crystal; symmetry; theory; hole conductivity effective mass (directional harmonic mean) [m_0]
Hf₂Zr₂S₄TeSe₃; #1; PBEsol; 1.721